{"formula": "gaseous Ta(O)Me2", "case": "name: dimethyloxotantalum", "xc": "PBE0-D3(BJ)//ωB97X-D3(BJ)", "remark": "not checked against measurements", "vertical ionization energy [eV]": 7.77, "adiabatic ionization energy [eV]": 7.26, "vertical electron affinity [eV]": 0.79, "adiabatic electron affinity [eV]": 0.92, "anion vertical detachment energy [eV]": 1.08}
{"formula": "Hf₀.₅Zr₀.₅O₂ (polar orthorhombic Pca2₁) doped with Ga on 6.25% of the cation sublattice and charge-balanced by vacancies on 1.56% of O sites", "case": "(111) film at 0% biaxial strain, one quasi-random Hf15Zr15Ga2O63 cell", "xc": "r2SCAN+rVV10", "mean Born effective charge of Ga [e]": 3.49, "mean Born effective charge of Hf [e]": 5.21, "mean Born effective charge of Zr [e]": 5.30, "mean Born effective charge of O [e]": -2.61}